monoclinic wolframite scandium niobate, In substitutional on Sc, on 1 of 4 sublattice sites | AM05 (remark: doubtful: it includes the strain energy of another functional's geometry) | substitution energy E_sub 5.05 eV
corundum-type In2O3 in R-3c, Sc substituting for In, 1 in 16 | PET-OMat-S (machine-learned potential) | substitution energy E_sub -4.72 eV
Nb₃V₂N₅ in P-6m2, no. 187, P substitutional on N (next to 3 Nb and 3 V), on 1 of 20 sublattice sites | r2SCAN+D3(BJ) | substitution energy E_sub 2.95 eV
Hf₈C₃N₂ in C2/m, no. 12, Se substitutional on C (site 2 of 2), on 1 of 6 sublattice sites | HSE (remark: doubtful: it includes the strain energy of another functional's geometry) | substitution energy E_sub 2.79 eV
Sn₂Ge₂SeTe₃ in R3m, no. 160, Bi substitutional on Ge (next to 3 Se and 3 Te), on 1 of 8 sublattice sites | rev-vdW-DF2 (remark: doubtful: it includes the strain energy of another functional's geometry) | substitution energy E_sub 0.39 eV
Fe₃Al₂Si₃ in P-1, no. 2, Pd substitutional on Al (13-fold site), on 1 of 8 sublattice sites | LDA (remark: doubtful: it includes the strain energy of another functional's geometry) | substitution energy E_sub 1.32 eV
1T-platinum ditelluride, Pb substitutional on Pt, on 1 of 9 sublattice sites | AM05 (remark: doubtful: it includes the strain energy of another functional's geometry) | substitution energy E_sub 1.83 eV
Mg₂Cd₂Se₃Te in C2, no. 5, S substitutional on Se (site 2 of 2), on 1 of 12 sublattice sites | SevenNet-l3i5 (machine-learned potential) | substitution energy E_sub -0.12 eV
In₂Al₅As₇ in R3m, no. 160, Hg substitutional on In (site 1 of 2), on 1 of 6 sublattice sites | LDA (remark: doubtful: it includes the strain energy of another functional's geometry) | substitution energy E_sub 1.06 eV
Cd5HgSeTe5 in P3m1, Ga substituting for Hg, 1 in 4 | MACE-MPA-0+D3(BJ) (machine-learned potential) | substitution energy E_sub 0.01 eV
In₄NAs₃ in Amm2, no. 38, Ge substitutional on As (site 1 of 2), on 1 of 12 sublattice sites | HSE | substitution energy E_sub 1.53 eV
Mo₂SSe₃ in Pmm2, no. 25, Fe substitutional on Mo (site 3 of 4), on 1 of 8 sublattice sites | LAK (remark: doubtful: it includes the strain energy of another functional's geometry) | substitution energy E_sub 3.01 eV
Pb₃Sn₂S₃Se₂ in Cm, no. 8, I substitutional on Se (next to 6 Pb), on 1 of 6 sublattice sites | WC (remark: doubtful: it includes the strain energy of another functional's geometry) | substitution energy E_sub 0.67 eV
CaMg₂Pd₉ in P4/mmm, no. 123, Pb substitutional on Mg, on 1 of 4 sublattice sites | SCAN (remark: doubtful: it includes the strain energy of another functional's geometry) | substitution energy E_sub 0.90 eV
Al5As3Sb2 in Cm, Te substituting for As (site 1 of 2), 1 in 15 | LDA (remark: doubtful: it includes the strain energy of another functional's geometry) | substitution energy E_sub 0.86 eV
Y4Cu2ZnGa in R-3m, Ge substituting for Ga, 1 in 4 | PET-OMat-S (machine-learned potential) | substitution energy E_sub -0.45 eV
Mo₂Co₂Ni₃Si₈ in R3m, no. 160, Ge substitutional on Si (site 6 of 8), on 1 of 24 sublattice sites | r²SCAN | substitution energy E_sub 0.32 eV
RbICl in P-1, no. 2, Na substitutional on Rb, on 1 of 10 sublattice sites | r²SCAN (remark: doubtful: it includes the strain energy of another functional's geometry) | substitution energy E_sub 0.61 eV
CsMg2Zn2As3 in P-4m2, Sr substituting for Cs, 1 in 4 | AM05 (remark: doubtful: it includes the strain energy of another functional's geometry) | substitution energy E_sub 0.28 eV
La₄InGa₂ in R-3m, no. 166, Si substitutional on In, on 1 of 4 sublattice sites | GGA-PBEsol | substitution energy E_sub -0.07 eV
Ag₄Zn in C2/m, no. 12, Cu substitutional on Ag (next to 8 Ag and 4 Zn), on 1 of 28 sublattice sites | r²SCAN | substitution energy E_sub 0.24 eV
chalcopyrite CdGeP2 in I-42d, Fe substituting for Cd, 1 in 8 | MACE-MPA-0 (machine-learned potential) | substitution energy E_sub 0.76 eV
Rb₂LiInF₆ in Fm-3m, no. 225, K substitutional on Rb, on 1 of 8 sublattice sites | vdW-DF3-opt1 (remark: doubtful: it includes the strain energy of another functional's geometry) | substitution energy E_sub 0.03 eV
Ca2Au3InAl4 in P-4m2, Hg substituting for In, 1 in 4 | WC (remark: doubtful: it includes the strain energy of another functional's geometry) | substitution energy E_sub -0.54 eV